Simulation summary

[harmonic transition-state theory on rev-vdW-DF2] decomposition of surface-bound CH₂C(O)CHC to surface-bound CHC(O)CHC and hydrogen adatom on Mo(110) (remark: this method missed its lab check on barriers): lg(k_fwd/s⁻¹) at 200 °C = 5.8, lg(k_fwd/s⁻¹) at 300 °C = 7.0, lg(k_fwd/s⁻¹) at 400 °C = 7.9, base-10 logarithm of the per-site reverse rate constant in s⁻¹ at 300 °C and unit coverages = 6.1
[PBEsol with a finer k-mesh on r2SCAN+rVV10 geometries] shorted thin-film capacitor of wurtzite-structured GaN(0001) with Hf-terminated HfN(111) as top and bottom electrodes, 8 cation planes thick, rock-salt HfN strained to fit the film, single domain (remark: the same calculation in r2SCAN+rVV10 missed its lab check; an interface reacted; a band edge is near the Fermi level in r2SCAN+rVV10, so carriers may spill into the film; includes any change in the interface's bonding): ferroelectric modulation of the electron barrier height (polarisation away from minus towards the electrode) = 1.14 eV
[scalar-relativistic r2SCAN] an isolated pair of neutral Ti and Mo atoms, lowest electronic state found, positive if the Mo end is positive: permanent dipole moment (PDM) at R = 1.2 Å = 0.19 D, permanent dipole moment (PDM) at R = 1.3 Å = -0.31 D, permanent dipole moment (PDM) at R = 1.4 Å = -0.74 D, permanent dipole moment (PDM) at R = 1.5 Å = -1.08 D, permanent dipole moment (PDM) at R = 1.6 Å = -1.24 D, permanent dipole moment (PDM) at R = 1.8 Å = -0.45 D
[ωB97X-D3(BJ)] gaseous Ti(MeCp)Cl3⁺, doublet, cation of: trichloro(methylcyclopentadienyl)titanium: shortest central atom–ligand distance d(Ti–C) = 2.419 Å, longest Ti(center)–C(ligand) distance = 2.465 Å, shortest central atom–ligand distance d(Ti–Cl) = 2.147 Å, longest Ti(center)–Cl(ligand) distance = 2.154 Å, smallest chlorine–titanium–chlorine angle = 104 deg, widest Cl–Ti–Cl angle = 108 deg
[r2SCAN+rVV10] a free-standing (011) film of 6 cation layers cut from polar orthorhombic (Pca21) Hf0.5Zr0.5O2, polar axis c, Hf and Zr in alternate planes, bare (remark: not checked against measurements; it may have no barrier to the lower form; only metastable; the k-mesh can miss a band edge): depth of the bulk conduction band minimum below the vacuum level of the positive polar face = 1.97 eV, electron affinity of the P− face measured from the bulk EC = 2.65 eV
[rev-vdW-DF2] CH₃F/MoSi₂(110) (tetragonal phase, Mo/Si-terminated) (remark: this method missed its lab check): adsorption energy ΔE_ads (exothermic negative) = -0.42 eV, reaction energy to form it from the gases CH₄, HF and H₂ = 0.69 eV
[ωB97X-D3(BJ)] gaseous Ru(EtCp)Et⁺, doublet, cation of: ethyl(ethylcyclopentadienyl)ruthenium: Hirshfeld charge on Ru = 0.52 e, Hirshfeld charge of the ethylcyclopentadienyl group = 0.36 e, ethyl ligand charge (Hirshfeld) = 0.13 e, Hirshfeld spin population on the Ru atom = 0.79, Hirshfeld spin population on the ethylcyclopentadienyl ligand = 0.10, Hirshfeld spin population summed over the atoms of the ethyl ligand = 0.10
[rev-vdW-DF2] Si(001)-(2×1) surface terminated with hydrogen except at the reaction site, band of the antisymmetric deformation of SiH3 bonded to Ge (4 modes per cell) at the reacting site after the step Si2H6(g) → SiH3* + SiH3* (at the two atoms of one dimer (bare Ge and bare Ge)), 2.4 nm² cell (remark: the product may have lower forms): intensity-weighted average harmonic wavenumber = 905 cm⁻¹
[r2SCAN] amorphous In-Ga-Zn oxide (In:Ga:Zn = 1:3:6), O atom (bonded to 1 Ga and 2 Zn at 1.80 to 1.90 Å), defect-free, quenched sample 3 (remark: such values missed their lab check; a learned potential made the glass): electric quadrupole coupling constant C_Q of the O-17 nucleus = 3.99 MHz, quadrupolar asymmetry = 0.61
[LAK on r2SCAN geometries] amorphous mixed oxide of indium, gallium and zinc in the atomic proportions 1:1:2, Ga atom (bonded to 4 O; 3.71 Å from the defect) at an O vacancy holding one H (charge -1; as H on metal; the missing O was bonded to 1 In, 1 Ga and 2 Zn; nearest metals Zn at 2.1 Å, In at 2.3 Å, Zn at 2.3 Å, Ga at 2.5 Å and Ga at 3.4 Å) (remark: such values missed their lab check; a learned potential made the glass; metals trap two of the electrons, and in HSE06 such forms are almost never as stable as charge +1; includes a lasting rearrangement of the glass): ⁷¹Ga quadrupole coupling constant (C_Q) = 8.2 MHz
[r2SCAN] amorphous mixed oxide of indium, gallium and zinc in the atomic proportions 2:2:1, O atom (bonded to 1 In, 1 Ga and 1 Zn; 3.50 Å from the defect) at interstitial H (charge -1; as a hydroxyl; nearest metals Ga at 2.4 Å, Zn at 2.6 Å, Zn at 2.6 Å, In at 2.8 Å and Ga at 2.9 Å) (remark: such values missed their lab check; a learned potential made the glass; it may ionize in a larger cell; metals trap two of the electrons, and in HSE06 such forms are almost never as stable as charge +1): electric quadrupole coupling constant C_Q of the O-17 nucleus = 5.07 MHz, quadrupolar asymmetry = 0.34
[transition-state theory on CCSD(T)//PBE0-D3(BJ)] gas-phase reaction InCl2(NiPr2) → InHCl2 + iPrN=CMe2 (remark: not checked against measurements): log10[k∞(200 °C)/s⁻¹] = -3.0, log10[k∞(300 °C)/s⁻¹] = -0.1, log10[k∞(400 °C)/s⁻¹] = 1.8
[rev-vdW-DF2] (1̄11) facet of monoclinic HfO₂ hydroxylated to 2.3 terminal and 2.3 bridging OH sites per nm², band of the antisymmetric Mo-C stretch of C bonded to Mo and O (mixed with the skeletal bend at Mo bonded to five C and O; skeletal bend at C bonded to Mo and O; the lower in wavenumber of 2 such; one mode per cell) at the reacting site after the step Mo(CO)6 → Mo(CO)5* + CO, 1.3 nm² cell (remark: not checked against measurements; the product may have lower forms): infrared intensity I⊥ (per cell, field perpendicular to the surface plane) = 0.7 km/mol
[r2SCAN+rVV10] carbon-doped oxide (SiCOH) with one CH3 per Si (amorphous Si₂₂C₂₂O₃₃H₆₆ model), one He atom, at one cell's bottleneck, in a ring of 14 Si and 14 O atoms, centred 1.59 Å from the nearest atom of the undisturbed glass, closest contact He to H 2.17 Å, at the transition state (remark: the glass is a bond-switching model): highest harmonic frequency from the guest-only partial Hessian = 350 cm⁻¹, 2nd highest guest harmonic frequency in the frozen-host approximation = 170 cm⁻¹
[scalar-relativistic r2SCAN] pair of neutral Cr and I atoms in vacuum, lowest electronic state found, relative to the separate atoms (remark: not checked against measurements): interatomic potential energy U(r) at r = 0.7 Å = 643.0 eV, interatomic potential energy U(r) at r = 0.8 Å = 404.0 eV, interatomic potential energy U(r) at r = 0.9 Å = 264.1 eV, interatomic potential energy U(r) at r = 1 Å = 174.0 eV, interatomic potential energy U(r) at r = 1.1 Å = 114.0 eV, interatomic potential energy U(r) at r = 1.2 Å = 75.19 eV
[HSE06-D3//r2SCAN+rVV10] SiH₃(NiPr₂) on H-terminated Si₀.₅Ge₀.₅(100)-(2×1), with one H per dimer atom, coverage 0.82 per nm², intact (remark: not checked against measurements; one random arrangement of the alloy): adsorbate binding energy Eb (more negative = stronger binding) = -0.60 eV
[CCSD(T)//PBE0-D3(BJ)] the gas-phase reaction Al(EtCp) → Al(CH3) + cyclo[C(CH2)CHCHCHCH] (remark: not checked against measurements): ΔH_298K of reaction = 243.8 kJ/mol
[LDA] rutile-structured TiO₂ with Ti-site Te substitution (1 in 8 f.u.), stress-free, space group C2/m, the ideal rutile cell's axes a ≤ b, single domain at 0 K and fixed strain (remark: the same calculation in r2SCAN+rVV10 missed its lab check; functionals disagree over twofold along one direction; functionals disagree on whether it's polar; the gap is narrow, which makes responses unsure; undoped rutile TiO2 comes out much too soft): directionally averaged static relative permittivity εr = 264, zero-frequency relative permittivity along a = 226, b-axis static k value = 226, static k value in the c direction = 340
[PBEsol on r2SCAN geometries] Mo atom occupying an Ru site in amorphous Ru₅₀Ti₅₀, mean over sites (remark: the same calculation in r2SCAN missed its lab check; a learned potential made the glass; sites were chosen for an easy hop of the host's atom): Ea(vacancy hop) − Ea(Ru self-hop), from barrier difference minus vacancy binding = -0.03 eV
[RPBE//rev-vdW-DF2] CH₂OH adsorbed at the (011) face of IrSi with Si termination (axis convention b < a < c) (remark: the same calculation in rev-vdW-DF2 missed its lab check): reaction energy to form it from the gases CH₄, H₂O and H₂ = 1.60 eV
[r2SCAN-D4//ωB97X-D3(BJ)] gas-phase dissociative ionization e⁻ + Rh(EtCp)(CO)2 → Rh(CO)2 + EtCp⁺ + 2 e⁻ (remark: not checked against measurements; a ground state's spin is unsure): 0 K thermochemical threshold energy = 11.46 eV
[r2SCAN-D4//ωB97X-D3(BJ)] product complex of the gas-phase reaction HfCp2Cl2 + cyclo[NHSiH2NHSiH2] → Hf(cyclo[NSiH2NHSiH2])Cp2Cl + HCl, singlet; second reactant: a molecular model of a silazane ring of two Si; surface modeled: silicon nitride (remark: not checked against measurements; a structure keeps a stray imaginary mode): ΔH(298 K) relative to separated reactants = 32.5 kJ/mol
[r2SCAN] Ca-doped tetragonal (P42/nmc) Hf₀.₅Zr₀.₅O₂ with Ca on 3.12% of cation sites and compensating vacancies on 1.56% of O sites, clamped to the polar phase's (111) plane at 0% biaxial strain, in its own lowest orientation, one quasi-random Zr16Hf15CaO63 cell (remark: the same calculation in r2SCAN+rVV10 missed its lab check): total energy difference with respect to the Pca2_1 ferroelectric film = 40.2 meV per formula unit
[unimolecular rate theory on CCSD(T)//PBE0-D3(BJ)] gaseous SiHF3, 10 Pa in 100 Pa of N2 (remark: the same calculation in ωB97M-V missed its lab check on main-group rates): log10(k_tot/s⁻¹) for one-step unimolecular decomposition at 100 °C = -38.6, log10(k_tot/s⁻¹) for one-step unimolecular decomposition at 200 °C = -27.4, log10(k_tot/s⁻¹) for one-step unimolecular decomposition at 300 °C = -20.2, log10(k_tot/s⁻¹) for one-step unimolecular decomposition at 400 °C = -15.1
[LAK on r2SCAN geometries] amorphous InGaZnO₄, In atom (bonded to 4 O; to 5 O without the defect; 2.97 Å from the defect) at interstitial H (charge +1; as a hydroxyl; nearest metals Zn at 2.2 Å, Zn at 2.4 Å, Zn at 2.7 Å, In at 2.7 Å and In at 2.9 Å) (remark: such values missed their lab check, which had only other elements; a learned potential made the glass; the sign means little, as η is near 1): ¹¹⁵In quadrupole coupling C_Q (eQV_zz/h) = -49 MHz
[LDA] MgO (halite structure), (001) film at -2% biaxial strain, space group I4/mmm, pseudocubic axes a ≤ b (remark: the same calculation in r2SCAN+rVV10 missed its lab check; r2SCAN+rVV10 missed a lab check of how strain shifts anatase's soft mode): soft TO mode frequency for E ∥ a = 481 cm⁻¹, soft-mode frequency ωs in the b direction = 481 cm⁻¹, soft-mode frequency along the c axis = 362 cm⁻¹, soft-mode fraction of the ionic dielectric tensor component ε_ion,aa = 1, Δε_soft/ε_ion along b = 1, soft-mode fraction of the ionic dielectric constant along c = 1
[PBE0-D3(BJ)/SMD//B3LYP-D4 with no outer waters] aqueous conversion of [Si(C2O4)2(OH)(H2O)]⁻ (octahedral, singlet, ligand bound by 4 carboxyl O) to [Si(C2O4)2(OH)]⁻ (trigonal bipyramidal, singlet, ligand bound by 4 carboxyl O), balanced by liquid water; ligand, in any protonation state: oxalate (remark: not checked against measurements): standard Gibbs energy change at 25 °C = -7.8 kJ/mol
[transition-state theory on r2SCAN+rVV10] amorphous Al₂O₃ surface bearing 7.2 OH groups per nm², reaction [C2H5O]* + Mo(NtBu)2(NMe2)2 → NMe2* + [C2H5O]Mo(NtBu)2(NMe2) (Mo(NtBu)2(NMe2)2 = bis(tert-butylimido)bis(dimethylamido)molybdenum) at a full inhibitor layer of ethanol (bound by EtOH + OH* → C2H5O* + H2O; 5.4 per nm²), 1.11 nm² cell, gas at 10 Pa (remark: not checked against measurements; from a constrained structure, not a true saddle; one patch of a glass that a learned potential made; the constraint may raise the top; the products lie above the transition state; the slab has a lower form; with estimated vibrations): log10 of the reaction probability at 250 °C = -20.3
[HSE06 + Boltzmann transport with a constant mean free path] Pt3Ge (space group I4/mcm), r2SCAN structure (remark: not checked against measurements; the lattice has imaginary phonons at 295 K in one or more functionals): Δρ⊥/ρ0 (orbital, averaged over three axes, Bλ = 100 T·nm) = 4.6 %, Δρ⊥/ρ0 (orbital, averaged over three axes, Bλ = 1000 T·nm) = 150 %, orbital Δρ/ρ (B ∥ I, three-axis average, Bℓ = 100 T nm) = 1.2 %, orbital Δρ/ρ (B ∥ I, three-axis average, Bℓ = 1000 T nm) = 13 %
[scalar-relativistic r2SCAN] pair of neutral S and In atoms in vacuum, lowest electronic state found, positive if the In end is positive: permanent dipole moment (PDM) at R = 1.3 Å = 0.58 D, permanent dipole moment (PDM) at R = 1.4 Å = 0.86 D, permanent dipole moment (PDM) at R = 1.5 Å = 1.21 D, permanent dipole moment (PDM) at R = 1.6 Å = 1.61 D, permanent dipole moment (PDM) at R = 1.8 Å = 2.43 D, permanent dipole moment (PDM) at R = 2 Å = 3.20 D
[HISS] interstitial H in amorphous In-Ga-Zn oxide (In:Ga:Zn = 5:1:6), 162-atom sample no. 7 (remark: a learned potential made the glass; the activation energy is too high, to judge by measurements): long-range migration enthalpy Em from the ground-state site, q = +1 = 1.50 eV
[r2SCAN] RuAl (space group Pm3̄m, cubic), Zn diffusion by exchange with a vacancy, on Al's site, paired with a vacancy of Al (remark: this method missed its lab check; a structure wasn't relaxed in its final electronic state; an upper bound; the vacancy wasn't relaxed in its final electronic state): activation energy of diffusion at a fixed vacancy concentration = 3.21 eV